{"formula": "Tl2ZrCl4IBr", "sg": "Cm", "xc": "WC", "remark": "doubtful: it includes the strain energy of another functional's geometry", "formation energy referenced to the C2/m phases of Tl2ZrCl4Br2 and Tl2ZrCl4I2 [meV atom⁻¹]": 1.082}